Calculated properties

## wurtzite AlN (space group P63mc), Zn on Al's site next to interstitial H, in its lowest form at each charge
hybrid DFT (HSE06) results
remark: the pair may not be bound; not checked against measurements
relaxation volume in charge state -2 with the Fermi level at the valence band maximum: 8.6 Å³
Ω<sub>rel</sub> for q = -2 with E<sub>F</sub> at the conduction-band minimum: -5.4 Å³
sensitivity of the defect formation energy to biaxial tensile strain in the (001) plane, charge state -2, electron chemical potential at the VBM: -325 meV/%
lowest slope of formation energy vs. tensile strain among defect orientations, uniaxial stress along [100], charge -2, Fermi level at the valence band maximum: -117 meV/%
formation energy change per unit tensile strain under [100] uniaxial stress, highest value over orientations, q = -2, E<sub>F</sub> at the valence band maximum: -114 meV/%